With PBE, we obtain for tetragonal GaIn2SbAs2 [No. 119] a bulk modulus B_0 of 46 GPa.